Computed values

Rh2IrTa3 [P4/mmm, No. 123], neutral vacancy on the Ta sublattice (next to 4 Ir, 4 Rh and 4 Ta), 24 atoms per supercell, pure elements as reference
functional: r2SCAN+SOC
remark: doubtful: it includes the strain energy of another functional's geometry
formation energy: 2.43 eV

Zn2CaRb2SeS3 [Cm, No. 8]
functional: r2SCAN+D4
remark: doubtful
hole mass (harmonic mean over directions): 0.765 m_e

B20 RuGe [P213], Si substituting for Ru, 1 in 16
functional: r2SCAN meta-GGA
lattice constant a: 4.868 Å
mean distance from the doped site to its 13 nearest neighbours: 2.810 Å
change in volume per atom: 0.827 %

AuPd5Sb [P4/mmm, No. 123]
functional: SCAN
density of states within about 0.4 eV of the Fermi level: 0.528 states/eV per atom

In4CuCa [P21/m, No. 11], neutral vacancy on the Cu sublattice, 24 atoms per supercell, pure elements as reference
functional: SevenNet-0 (machine-learned potential)
formation energy: 0.16 eV

NbRbI6 [R-3, No. 148]
functional: DFT-LDA
remark: doubtful
hole mass (harmonic mean over directions): 0.382 m_e

(11-20)-oriented Zn2AgAu2Sr surface [P-3m1, No. 164], t_film = 4.5 Å
functional: DFT (PBEsol)
remark: doubtful
work function: 3.90 eV

Sb2Te3, two-dimensional (2D) nanosheet
functional: TASK
electron affinity: 3.86 eV

Y8CP3S4 [R-3m], neutral Y vacancy (next to 3 P and 3 S), 32-atom cell
functional: HSE06 hybrid DFT
density of states within about 0.4 eV of the Fermi level: 0.163 states/eV per atom

PdPt3S8 [R-3m, No. 166], two-dimensional (2D) nanosheet, layer number N = 1
functional: r2SCAN+D3(BJ)
electron affinity: 5.16 eV

Ag2TiHf [P4mm, No. 99], Mo replacing Hf, 1 out of 8
functional: r2SCAN meta-GGA
lattice constant a: 3.339 Å
lattice constant c: 6.431 Å
mean distance from the doped site to its 14 nearest neighbours: 3.046 Å
change in volume per atom: -0.973 %

Al2FeMn [Fm-3m, No. 225]
functional: PBEsol+DMFT
largest lasting moment of a d shell in the paramagnet: 2.420 μB
largest instantaneous moment of a d shell: 2.816 μB

BaPdZnAl [R3m], neutral Zn-on-Al antisite, 32-atom cell, from the pure elements
functional: DFT (PBEsol)
formation energy: 0.29 eV

(100)-oriented InMg2NaSe4 surface [I-42m, No. 121], t_film = 12.5 Å
functional: HISS
ionization potential: 6.47 eV

V2Nb3C2N3 [P3m1, No. 156], neutral vacancy on the C sublattice (next to 3 Nb and 3 V), 40-atom simulation cell
functional: SCAN+rVV10
density of states within about 0.4 eV of the Fermi level: 0.458 states/eV per atom

Zn2CdSTe2 [P3m1, No. 156], neutral Te-on-S antisite defect, 24-atom simulation cell
functional: DFT (PBEsol)
calculated widest gap near the Fermi level: 0.844 eV
calculated gap between filled and empty levels: 0.844 eV

Ni2AgAsO6 [R3, No. 146], Zn replacing Ag, 1 out of 4
functional: HSE06 hybrid DFT
remark: doubtful
calculated widest gap near the Fermi level: 0.360 eV
calculated gap between filled and empty levels: 0.249 eV
net spin moment of the cell: 7 μB
largest spin moment on one atom: 1.727 μB

Au4C6Se5S [P1]
functional: SOGGA
remark: doubtful: it includes the strain energy of another functional's geometry
energy of mixing from Au2C3S3 and Au2C3Se3 in the P-1 structure: 1.131 meV/atom

shcherbinaite (V2O5)
functional: GAM
remark: doubtful: it includes the strain energy of another functional's geometry
formation energy: -1.88 eV/atom
experiment: formation enthalpy = -1551 kJ/mol (orthorhombic, 298 K)

In3GaP4 [Pm-3m]
functional: DFT (PBEsol)
volume: 19.5 Å³/atom

BaGe2As2 [P42mc]
functional: optPBE-vdW
calculated gap between filled and empty levels: 0.181 eV

PbCO2Cl [C2/m], (110) surface, 16.6 Å film
functional: HSE06 hybrid DFT
mean distance to the nearest neighbour: 1.781 Å
distance between the film's outermost nuclei: 15.54 Å
shortest distance between two atoms: 1.239 Å

Zn5MgNi4Sr2 [Cmmm, No. 65]
functional: r2SCAN-L
volume: 17.1 Å³/atom

Ga4AlP2Sb3 [Cm]
functional: rVV10
calculated gap between filled and empty levels: 0.000 eV